Crystal	Symmetry	System	Functional	Remark	Result
cubic molybdenum (Mo)	Im-3m	uniaxial tension along [100] superimposed on a constant hydrostatic pressure of 8 GPa, other stress components relaxed, stress and strain relative to the hydrostatic state	r2SCAN	-	transverse strain (perpendicular to the load and to [010], at 1% tensile strain) -0.3 %; transverse strain (perpendicular to the load and to [010], at 2.5% tensile strain) -0.6 %; transverse strain (perpendicular to the load and to [010], at 5% tensile strain) -1.2 %; transverse strain (perpendicular to the load and to [010], at 7.5% tensile strain) -1.9 %; transverse strain (perpendicular to the load and to [010], at 10% tensile strain) -2.5 %; transverse strain (perpendicular to the load and to [010], at 12.5% tensile strain) -3.3 %
gallium nitride (GaN)	-	Zn_Ga center, charge 0, spin 1/2, about Cs symmetry, nucleus: Ga with 4 N at 1.92 to 1.96 Å, 3.28 Å from the atom with the most spin	r2SCAN on HSE06 geometries	the isotropic part lacks core polarization; in a test radical the isotropic part was over 25% off the all-electron value	isotropic ⁶⁹Ga hyperfine coupling a -18.7 MHz; axial ⁶⁹Ga hyperfine coupling b (A∥ = a + 2b) 1.53 MHz
Si(001)-(2×1):H surface (termination intact outside the sites involved)	-	band of the antisymmetric deformation of SiH3 bonded to Ge (2 modes per cell) at the reacting site after the step SiH3Cl(g) → SiH3* + Cl* (at the two atoms of one dimer (bare Ge and bare Ge)), 2.4 nm² supercell	r2SCAN+rVV10	the product may have lower forms	harmonic wavenumber (intensity-weighted mean) 938 cm-1; harmonic wavenumber with D in place of H 673 cm-1
CH3N on Ir(111)	-	-	r2SCAN+rVV10//rev-vdW-DF2	the same calculation in rev-vdW-DF2 missed its lab check	formation energy (against CH4(g), NH3(g) and H2(g)) 0.41 eV
gaseous Ti(vinyl)(OMe)3	-	name: trimethoxo(vinyl)titanium	ωB97X-D3(BJ)	-	zero-point energy 4.557 eV
LaGa2	P6/mmm	r2SCAN structure	LAK + Boltzmann transport with a constant mean free path	not checked against measurements; the lattice has imaginary phonons at 295 K in one or more functionals	transverse orbital magnetoresistance Δρ/ρ (averaged over three axes, with field times mean free path at 100 T nm) 0.67 %; transverse orbital magnetoresistance Δρ/ρ (averaged over three axes, with field times mean free path at 1000 T nm) 25 %; longitudinal orbital magnetoresistance Δρ/ρ (averaged over three axes, with field times mean free path at 100 T nm) 0.24 %; longitudinal orbital magnetoresistance Δρ/ρ (averaged over three axes, with field times mean free path at 1000 T nm) 12 %
cubic silver (Ag)	Fm-3m	substitutional In-Pd pair (both on Ag sites), supercell of 108 sites, pair distance 4.12 Å, ideal sites 4.11 Å apart, 4 shared host neighbours	RPBE on rescaled r2SCAN geometries	the same calculation in r2SCAN missed its lab check on indium's pairs in Cu and Ag; may not be converged with the k-mesh	binding energy (positive if they attract) -0.026 eV
gaseous BiCl2(NHMe)	-	-	PBE0-D3(BJ)	-	shortest Bi-Cl distance (centre to ligand) 2.437 Å; longest Bi-Cl distance (centre to ligand) 2.465 Å; Bi-N distance (centre to ligand) 2.098 Å; intrinsic atomic orbital charge on the central Bi 1.15 e; Bader charge on the central Bi 1.54 e
neutral aqueous hydrolysis of Si(NH2)3–N(CH3)2 (a cluster mimicking SiCN) at the Si–N bond	-	+3 explicit H2O, pure H2O, associative	r2SCAN-D4/SMD//B3LYP-D4	this method missed its lab check	Gibbs energy of the reactant complex relative to the separated reactants (25 °C) -1.6 kJ/mol; Gibbs energy of the first transition state relative to the separated reactants (Si-O forms, 25 °C) 44.5 kJ/mol; Gibbs energy of the intermediate relative to the separated reactants (adduct, 25 °C) -19.3 kJ/mol; Gibbs energy of the second transition state relative to the separated reactants (Si-N breaks, 25 °C) -16.7 kJ/mol; Gibbs energy of the product complex relative to the separated reactants (25 °C) -60.7 kJ/mol
AlH3(N(CH3)3) surface species on Al-terminated RuAl(100)	-	-	detailed balance with unit sticking on rev-vdW-DF2	this method missed its lab check on binding energies	log10 of the desorption rate constant in s⁻¹ (200 °C) -3.4; log10 of the desorption rate constant in s⁻¹ (300 °C) 0.4; log10 of the desorption rate constant in s⁻¹ (400 °C) 3.0
clean Pt(111) surface	-	C atom (in CO; bonded to O, and to 3 Pt of the surface) of the adsorbed product of the step Mo(CO)6 → Mo(CO)5* + CO*, coverage = 0.94/nm2	r2SCAN on r2SCAN+rVV10 geometries	the program warned about the relaxation's electronic state; the product may have lower forms	Bader charge of C (ground state) 0.90 e; Bader charge of C (with the core hole, counting its charge) 0.15 e; adsorbate's gain of Bader electrons with the core hole (which overstates the charge transfer) 1.19
β-Si3N4	P63/m	Mg on Si's site next to Si on N's site, charge -2, C1 but nearly Cs symmetry, local vibrational mode: the 4th highest of 4 found about its light atoms, mostly of atoms other than the defect's Mg, in a phonon gap	r2SCAN	its lab check passed, but had no case like this; further local modes may be missing	harmonic wavenumber 817 cm-1; harmonic wavenumber (²⁶Mg in place of ²⁴Mg at the defect's Mg) 817 cm-1
gas-phase CF3⁺ formation via e⁻ + C7F8 → C6F5 + CF3⁺ + 2e⁻	-	parent molecule: octafluorotoluene	r2SCAN-D4//ωB97X-D3(BJ)	-	thermochemical threshold energy at 0 K 13.40 eV
β-ZrF4 (100) surface	-	ligand transfer F* + SiCl4 → Cl* + SiFCl3, which hands Cl to a top Zr atom (originally bonded to 6 F), surface unit cell of 1.54 nm²	transition-state theory on HSE06-D3(BJ)//r2SCAN+rVV10	r2SCAN+rVV10 missed its lab check on barriers	log10 of the rate of crossing the barrier in s⁻¹ (from the gas at 1 Torr, per free site, 150 °C) -4.7; log10 of the rate of crossing the barrier in s⁻¹ (from the gas at 1 Torr, per free site, 250 °C) -3.8; log10 of the rate of crossing the barrier in s⁻¹ (from the gas at 1 Torr, per free site, 350 °C) -3.1; log10 of the rate constant of crossing the barrier in s⁻¹ (from the adsorbed state, 150 °C) 1.0; log10 of the rate constant of crossing the barrier in s⁻¹ (from the adsorbed state, 250 °C) 3.0; log10 of the rate constant of crossing the barrier in s⁻¹ (from the adsorbed state, 350 °C) 4.4
diffusion of the Si vacancy along the Σ3 (112)[1-10] symmetric tilt grain boundary in fluorite CoSi2	-	-	PBEsol	not checked against measurements	migration barrier (along [1-10]) 1.05 eV; migration barrier (along [11-1]) 1.65 eV; migration barrier in the easiest direction minus the bulk's -0.68 eV; migration barrier in the easiest direction minus the bulk's, plus the segregation energy -1.61 eV
OSG network (SiCOH) of composition Si30C10O55H30 with a third as many CH3 groups as silicon atoms	-	reaction Si-CH3 + H2O → Si-OH + CH4 of one molecule with one Si-CH3 bond, at the transition state for a single 1.83 Å bond selected for its low TS energy, attacked Si coordinated by 3 O and 1 C, leaving C by 3 H and 1 Si at 109°, 111° and 113° to that bond	r2SCAN+rVV10	the glass is a bond-switching model	Bader charge of the attacked Si 3.20 e; Bader charge of the leaving C -0.64 e; Bader charge of the molecule's O -1.41 e; Bader charge of the transferred H 0.56 e